LaAlO3 [Imma], neutral H_{i} defect, pure-element reservoirs, 40-atom supercell by MACE-MPA-0+D3(BJ) (machine-learned potential) -> formation energy 1.05 eV
CsPbBr3 [I4/mcm], (100)-oriented surface, t_film = 12.5 Å by DFT-PBE -> electron affinity 3.61 eV